Calculations on Co on Ta's site in Ta (Im-3m) with r2SCAN (remark: the same calculation in PBEsol missed its lab check) yield a relaxation volume of -7.1 Å^3, a slope of the defect formation energy versus biaxial strain in the (110) plane (tensile positive) of 86 meV/% and a dE_f/dε (uniaxial stress ∥ [100], tensile ε > 0) of 22 meV/%.
With r2SCAN+rVV10, we obtain for the reaction Zr-O + H2O → Zr-OH + H-O of one molecule with one Zr-O bond in ZrSiO$_4$ with an amorphous structure (at the top of the reaction barrier for one typical 2.12 Å bond, first shell of the attacked Zr: 7 O, of the leaving O: 3 Zr at 109° and 132° to the bond) (remark: a learned potential made the glass; other bonds change too; the attacked bond doesn't fully break) an attacked-Zr Bader charge of 2.66 e, a QTAIM charge of the leaving O atom of -1.33 e, an atoms-in-molecules (AIM) net charge of the molecule's oxygen of -1.32 e and a Bader charge on the transferred H atom of 0.66 e.
Calculations on a GaSe-type GaTe monolayer on a polar α-In$_2$Se$_3$ monolayer (1×1 on 1×1 cells, the polar layer strained to fit, the polar layer's dipole towards GaSe-type GaTe, which lies on its fourfold side) with HSE06 on r2SCAN+rVV10 geometries (remark: not checked against measurements) yield a valence band maximum at 0.30 of the way from Γ to M relative to the upper vacuum level of -5.570 eV, a proportion of the valence-band-edge state localised in layer 1 from the bottom of 100 %, a proportion of the valence-band-edge state localised in layer 2 from the bottom of 0.00 %, an E$_{CBM}$(Γ) − E$_{vac}$ (top side) of -3.952 eV, a wavefunction weight on layer 1 from the bottom at the conduction band edge E$_c$ of 80 % and a wavefunction weight on layer 2 from the bottom at the conduction band edge E$_c$ of 20 %.
With r2SCAN+rVV10, we obtain for the band of the antisymmetric C-H stretch of CH3 bonded to Si (4 modes per cell) at the reacting site after the step N-H* + SiMe2(NMe2)2 → N-SiMe2(NMe2)* + HNMe2 on β-Si$_3$N$_4$(0001) surface terminated with 6.0 NH$_2$ and 6.0 NH per nm² (1.5 nm² surface cell) (remark: not checked against measurements; the product may have lower forms) an IR intensity per cell with the field normal to the surface of 19 km/mol.
Calculations on the dissociation of adsorbed CHCHCHCHCH into adsorbed CHCHCHCHC and H on Ir(111) with r2SCAN+rVV10//rev-vdW-DF2 (remark: the same calculation in rev-vdW-DF2 missed its lab check) yield a reaction barrier measured from the adsorbed reactant of 0.23 eV.
Calculations on a homoepitaxial Cu adatom on Cu(100) with r2SCAN+rVV10 yield a d$_{min}$(adatom–Cu) at the saddle point of the lowest-energy hopping path of 2.28 angstrom, a perpendicular height at the transition state for the most favourable hop, referenced to the clean surface's highest atom of 1.82 angstrom, a QTAIM (Bader) charge at the saddle point of the lowest-barrier hop of 0.01 e and an absolute Hirshfeld spin moment of the adatom at the saddle point of the easiest hop of 0.00 μ_B.
With RPBE on rescaled rev-vdW-DF2 geometries, we obtain for gallium replacing one aluminum atom in the outermost layer of the (111) surface of Al$_3$Sc terminated by aluminum and scandium (remark: the same calculation in rev-vdW-DF2 missed its lab check on pure metals) a formation energy of substitutional Ga at the Al site relative to GaH$_3$(g) − 3/2 H$_2$(g) and Al(s) of -1.42 eV and a solute segregation energy (zero at the corresponding site 4.9 Å deep, negative where this site is more stable) of -0.19 eV.
With r2SCAN+rVV10, we obtain for the etch step *Ga + *OH + HF(g) → *Ga-F + H2O(g) (HF turning OH into H2O) on GaN(10$\bar{1}$0) facet whose top Ga atoms each carry one OH and whose top N atoms each carry one H (cell area 0.99 nm²) a highest occupied energy level of the slab relative to vacuum after the reaction step and removal of any gaseous product of -6.79 eV, an E$_{LUMO}$ of the reacted slab (E$_{vac}$ = 0, any gas product removed) of -3.91 eV and a shift in the out-of-plane dipole per cell relative to the pre-step surface (positive toward vacuum, after reaction and loss of any volatile product) of -0.14 e Å.
Calculations on the gas-phase dissociation SeMe(SMe)⁺ → SeMe⁺ + SMe with ωB97M-V//ωB97X-D3(BJ) (remark: not checked against measurements) yield a dissociation energy D_0 of 3.31 eV.
With rev-vdW-DF2, we obtain for the (10$\bar{1}$1) face of Al$_5$W (P6$_3$22, no. 182) (outer planes as cut: W/Al/W/Al at depths of 0.0/0.3/0.6/0.9 Å) (remark: not checked against measurements) a vacuum work function of 4.17 eV.
With DD-PBE0, we obtain for F on O's site in amorphous In-Zn oxide (In:Zn = 1:2) (at an O site originally bonded to Zn at 1.95 Å, Zn at 2.03 Å, In at 2.12 Å, In at 2.51 Å) (remark: a learned potential made the glass; not checked against measurements; one site in one model) a transition level (+1/−1) below E$_c$ of -0.67 eV.
With ωB97M-V//ωB97X-D3(BJ), we obtain for the gas-phase dissociation HfCp(NMe2)2⁺ → HfCp(NMe2)⁺ (rearranged) + NMe2 (remark: not checked against measurements) a dissociation energy D_0 of 4.20 eV.
With HSE06 on r2SCAN+rVV10 geometries, we obtain for calcium-doped wurtzite ZnO (50% of cation sites) (fully relaxed, one Zn$_{24}$Ca$_{24}$O$_{48}$ SQS, uniform switching through the layered hexagonal (P6_3/mmc) structure) a calculated band gap E$_g$ (at the transition state) of 3.45 eV.
Calculations on NbCl$_5$ + SiH$_3$ → NbCl$_4$ + SiH$_3$Cl (abstraction, gas phase) with CCSD(T)//ωB97X-D3(BJ) (remark: the same calculation in ωB97M-V missed its lab check on transition metals' reaction enthalpies) yield an enthalpy change from reactants to products at 298 K of -172.9 kJ mol⁻¹.
Calculations on the gas-phase reaction [FeCl3]2 → 2 FeCl3 with a collision-limit estimate on ωB97M(2)//PBE0-D3(BJ) (remark: not checked against measurements; a ground state's spin is unsure) yield a log10 of an upper bound on the high-pressure rate constant in s⁻¹ at 200 °C of 2.3, a log10 of an upper bound on the high-pressure rate constant in s⁻¹ at 300 °C of 5.4 and a log10 of an upper bound on the high-pressure rate constant in s⁻¹ at 400 °C of 7.5.
With DD-PBE0 on HSE06 geometries, we obtain for a complex of the hydrogen interstitial and a fluorine substitutional on oxygen ($\mathrm{H_{i}}$–$\mathrm{F_{O}}$) in m-HfO$_2$ (charge +1, spin 1/2, on the O site with 3 Hf at a mean 2.08 Å, about C1 symmetry, nucleus: Hf with 7 O at 2.06 to 2.25 Å, 3.2 Å from the atom with the most spin) (remark: this charge is never the stable one) a net unpaired spin inside the atomic Voronoi polyhedron of 0.155 electrons.
Calculations on the reaction Ru(cymene)(chd) → C16H21Ru* + H* (by C-H scission; Ru(cymene)(chd) = (1,3-cyclohexadiene)(p-cymene)ruthenium) at a full inhibitor layer of acetylacetone (enol) (bound by Hacac → C5H7O2* + ½ H2; 2.5 per nm²), less one molecule per cell, on bare Ru(0001) (1.57 nm² cell, gas at 10 Pa) with transition-state theory on rev-vdW-DF2//r2SCAN+rVV10 (remark: not checked against measurements; a spectator ligand has slipped on or left its metal; assumes that the H is carried off; other bonds change too; the top may be a constrained point on the way into the layer; with estimated vibrations) yield a log10 of the net rate per site in s⁻¹ at 150 °C, for this reaction in the absence of competing ones of -1.7, a log10 of the net rate per site in s⁻¹ at 250 °C, for this reaction in the absence of competing ones of -1.9 and a log10 of the net rate per site in s⁻¹ at 350 °C, for this reaction in the absence of competing ones of -2.0.
Calculations on antipolar orthorhombic (Pbca) Hf0.5Zr0.5O2 with Y on 6.25% of the cation sites and compensating vacancies on 1.56% of the O sites (clamped to the polar phase's (111) plane at +1% biaxial strain, in its own lowest orientation, one quasi-random Hf15Zr15Y2O63 cell) with PBEsol (remark: not checked against measurements) yield an energy referenced to the polar Pca21 film of -8.9 meV per formula unit.
With r2SCAN on r2SCAN+rVV10 geometries, we obtain for a Si atom (bonded to 4 O, and to Mo of the surface) of intact adsorbed Si(OEt)4 on bare Mo(110) (coverage 0.89 per nm²) (remark: partly dissociated, with a bond stretched by over 18%) a Q$_{Bader}$ of Si (ground state) of 2.22 e, a Si Bader charge (core-hole state, incl. hole charge) of 2.03 e and an adsorbate Bader electron gain in the core-hole state (overstates charge transfer) of 0.88.
Calculations on the isolated neutral Sr–Sn diatomic system (lowest state identified, spin-unrestricted SCF) with scalar-relativistic r2SCAN yield a number of spin-up minus spin-down electrons with the atoms 0.3 Å apart of 4, a number of spin-up minus spin-down electrons with the atoms 0.35 Å apart of 4, a number of spin-up minus spin-down electrons with the atoms 0.4 Å apart of 2, a number of spin-up minus spin-down electrons with the atoms 0.45 Å apart of 4, a number of spin-up minus spin-down electrons with the atoms 0.5 Å apart of 4 and a number of spin-up minus spin-down electrons with the atoms 0.6 Å apart of 4.
Calculations on the asymmetric 43.2° grain boundary (5 -8 4)/(-10 -2 1) (Σ35) in L12 Al3Li with r2SCAN + Landauer transport (remark: this method missed its lab check on pure metals' clean boundaries; a form of nearly equal energy has another resistance) yield a RA of 0.856 fΩ m², a R̄ of 43.8 % and a G/A (Landauer) of 0.5125 ×10¹⁵ S/m².
Calculations on the reaction SF$_2$Br(g) → SF$_2$(g) + Br(g) with B2GP-PLYP-D3(BJ)//ωB97X-D3(BJ) (remark: not checked against measurements) yield a bond dissociation energy at 0 K of 0.54 eV.
With r2SCAN+rVV10, we obtain for an antiparallel bilayer of boron phosphide on WS2 midway between AbA Ba and AbA Cb stacking (sites lettered from the bottom, anions in capitals, strained to a common lattice) (remark: not checked against measurements) an energy relative to AbA Ba stacking of -4.83 meV per unit cell, a spacing of the atomic planes bounding the van der Waals gap of 3.525 angstrom and an electrostatic potential offset between vacuum plateaus (top minus bottom) of 115.9 mV.
Calculations on a peroxy linkage formed by self-trapped holes (charge state +2) in an amorphous oxide of In and Ga in the atomic ratio 3:1 (on atoms within a few Å of an O site at the VBM, initially bonded to Ga (1.81 Å), In (2.08 Å) and In (2.09 Å)) with HSE06 (remark: a learned potential made the glass; not checked against measurements, and a related check on crystals missed; one site in one model) yield a transition level (+2/0) below E$_c$ of 1.29 eV and a transition level (+2/0) above E$_v$ of 0.97 eV.